First-principles data

TaVN2 [P-6] by RPBE => average volume per atom 10.8 A^3/atom